Computed values

La3Ti4O12 [Pmma, #51], without spin polarization | r2SCAN | volume 12.4 Å³ per atom
ordered In0.75Ga0.25N [I-42m, #121] | r²SCAN+rVV10 | volume 14.3 Å³ per atom